Q: What does DD-PBE0 on HSE06 geometries give for a vanadium atom occupying an In lattice site in bixbyite In2O3 (charge 0, spin 1, on the In site with 6 O at a mean 2.19 Å, about C2 symmetry, nucleus: In with 6 O at 2.16 to 2.21 Å, 3.34 Å from the atom with the most spin, mean of 2 alike) (remark: the isotropic part lacks core polarization)?
A: The isotropic part of the ¹¹⁵In hyperfine interaction is 54.5 MHz and the ¹¹⁵In anisotropic HF coupling A_aniso (A∥ = A_iso + 2A_aniso) is 0.89 MHz.